Calculated properties

Calculations on Sc2Si5Sb3 (space group P2_1/m) with r2SCAN+rVV10 yield a volume of 23.6 A^3/atom.